r2SCAN meta-GGA predicts that Y3Si3O10F (P21/c) has a magnetic moment of 0.00 μB/atom.

r2SCAN+rVV10 gives In24IrAs7Se24 (Cm) a magnetic moment of 0.00 μB/atom.

HSE06+D3 predicts that Na3Ca3AlSb4 (P63mc, hexagonal) has a magnetic moment of 0.00 μB/atom.

HSE06 hybrid DFT gives Ag2CdSnSeS3 (Cm, monoclinic) a magnetic moment of 0.00 μB/atom.

r2SCAN meta-GGA predicts that Ti4Zn2O (C2/m, monoclinic) has a magnetic moment of 0.00 μB/atom.

r2SCAN meta-GGA gives Sr2OTe (P4/nmm, tetragonal) a magnetic moment of 0.00 μB/atom.

r2SCAN+rVV10 predicts that V3Se4 (C2/m) has a magnetic moment of 0.00 μB/atom.

HSE06 hybrid DFT gives PbTe7S8O32 (P1, triclinic) a magnetic moment of 0.00 μB/atom.